First-principles data

compound & symmetry & system & method & remark & density of states within about 0.4 eV of the Fermi level [states/eV per atom] \\
\hline
Sr₅Si₃ & I4/mcm & +1% (001) biaxial strain & PBEsol & doubtful & 0.496 \\
chromium(III) nitride & I4/mmm & - & LDA & doubtful & 0.793 \\